DFT results

compound	system	method	remark	result
amorphous In-Ga-Zn oxide (In:Ga:Zn = 3:2:1)	In atom (bonded to 6 O at 2.12 to 2.49 Å) (the higher in coupling of 2 such), defect-free, quenched sample 3	LAK on r²SCAN geometries	such values missed their lab check, which had only other elements; a learned potential made the glass; the sign means little, as η is near 1	quadrupole coupling C_Q of ¹¹⁵In 218 MHz
low-density a-InGaZnO4 model with ρ = 5.53 g·cm⁻³	In atom (bonded to 6 O; 3.57 Å from the defect) at an O vacancy holding two H (charge 0; as two H on metals; the missing O was bonded to 3 In and 1 Ga; nearest metals Ga at 1.9 Å, In at 2.3 Å, In at 2.4 Å, In at 2.8 Å and Zn at 3.3 Å)	DFT-r2SCAN	such values missed their lab check, which had only other elements; a learned potential made the glass; includes a lasting rearrangement of the glass	quadrupole coupling C_Q of ¹¹⁵In 98 MHz; field-gradient asymmetry η 0.79
amorphous In-Ga oxide (In:Ga = 3:1)	In atom (bonded to 5 O; 3.50 Å from the defect) at an O vacancy (charge 0; the missing O was bonded to 3 In and 1 Ga; nearest metals Ga at 1.6 Å, In at 2.0 Å, In at 2.3 Å, In at 2.7 Å and Ga at 3.4 Å)	HSE06 on r²SCAN geometries	such values missed their lab check, which had only other elements; a learned potential made the glass; it may ionize in a larger cell	quadrupole coupling C_Q of ¹¹⁵In 184 MHz
amorphous In-Ga oxide (In:Ga = 1:2)	In atom (bonded to 6 O; 3.35 Å from the defect) at interstitial H (charge -1; as H on metal; nearest metals Ga at 1.7 Å, Ga at 1.9 Å, In at 3.3 Å, Ga at 3.4 Å and Ga at 3.4 Å)	LAK on r²SCAN geometries	such values missed their lab check, which had only other elements; a learned potential made the glass; usually not the lowest form at this charge; the sign means little, as η is near 1	quadrupole coupling C_Q of ¹¹⁵In -206 MHz
amorphous In2O3 (a-In2O3)	In atom (bonded to 5 O at 2.00 to 2.33 Å), defect-free, quenched sample 5	LAK on r²SCAN geometries	such values missed their lab check, which had only other elements; a learned potential made the glass	quadrupole coupling C_Q of ¹¹⁵In -241 MHz
a-InGaO (In:Ga = 2:1)	In atom (bonded to 5 O and 1 H; to 6 O without the defect; 2.21 Å from the defect) at an O vacancy holding one H (charge +1; as H on metal; the missing O was bonded to 2 In and 2 Ga; nearest metals Ga at 1.8 Å, In at 2.2 Å, Ga at 2.3 Å, In at 2.4 Å and Ga at 3.4 Å)	DFT-r2SCAN	such values missed their lab check, which had only other elements; a learned potential made the glass; the structure isn't a minimum in HSE06	quadrupole coupling C_Q of ¹¹⁵In -186 MHz; field-gradient asymmetry η 0.58
amorphous 4:1:1 indium-gallium-zinc oxide	In atom (bonded to 6 O; to 7 O without the defect; 2.55 Å from the defect) at an O vacancy (charge +2; the missing O was bonded to 4 In; nearest metals In at 2.0 Å, In at 2.6 Å, In at 2.6 Å, In at 2.7 Å and In at 3.6 Å)	LAK on r²SCAN geometries	such values missed their lab check, which had only other elements; a learned potential made the glass; includes a lasting rearrangement of the glass; the sign means little, as η is near 1	quadrupole coupling C_Q of ¹¹⁵In 136 MHz
a-InZnO (In:Zn = 5:1)	In atom (bonded to 6 O; to 5 O without the defect; 3.21 Å from the defect) at an O vacancy (charge +2; the missing O was bonded to 2 In and 1 Zn; nearest metals Zn at 2.3 Å, In at 2.5 Å, In at 2.9 Å, Zn at 3.2 Å and In at 3.2 Å)	HSE06 on r²SCAN geometries	such values missed their lab check, which had only other elements; a learned potential made the glass	quadrupole coupling C_Q of ¹¹⁵In 306 MHz